Calculated properties

| Compound | Space group | Case | Method | Remark | Result |
|---|---|---|---|---|---|
| Ag2TeBr4I2 | I4/m | - | r2SCAN-L | doubtful: it includes the strain energy of another functional's geometry | E_form -0.4 eV per atom |
| β-MoB | - | +2.4% biaxial strain in the (100) plane | MACE-MPA-0 (machine-learned potential) | - | energy relative to the unstrained structure 21.30 meV/atom; average in-plane normal stress (+ tensile, − compressive) 13.50 GPa |